First-principles data

compound  system  method  remark  shortest Al-Cl bond length between adsorbate and surface [Å]  shortest C-Ga bond length between adsorbate and surface [Å]  largest Al-C bond length change, adsorbed minus free molecule [Å]  largest Al-Cl bond length change, adsorbed minus free molecule [Å]
AlMe2Cl adsorbed on GaN(0001), with three Cl for every four top Ga atoms  undissociated, 0.95 molecules/nm²  r²SCAN+rVV10  the slab has an unscreened polarization field; at best metastable, as a reacted form is lower in r2SCAN+rVV10; a bond of the surface opens  2.30  2.00  0.254  -0.010